Simulation summary

Within r2SCAN, a Cl_Se center (site 2 of 2) in tetragonal ordered PbS₀.₂₅Se₀.₇₅ (P4/mmm) (1 in 12) is found to have a substitution energy of -0.2 eV.